First-principles data

Compound & Symmetry & System & Theory & Result \\
\hline
trigonal Pt$_{3}$S$_{2}$Se$_{2}$Te$_{2}$ & P3m1 & nitrogen-on-sulfur substitution (site 2 of 2), sublattice concentration 1/8 & r2SCAN+D3(BJ) & lattice constant a 3.770 Å; lattice constant c 15.17 Å; ⟨d⟩ from the doped site to its 3 NNs 2.274 Å; relative change in mean atomic volume -2.167 % \\
triclinic CdZn$_{3}$Te$_{4}$ & P1 & aluminum-on-cadmium substitution, sublattice concentration 1/4 & r2SCAN & lattice constant a 4.383 Å; lattice parameter b 7.664 Å; lattice constant c 7.604 Å; ⟨d⟩ from the doped site to its 4 NNs 2.663 Å; relative change in mean atomic volume -0.009 % \\